(100) PtNi3 surface (I4/mmm), 9.0 Å slab by SOGGA => work function φ 5.1 eV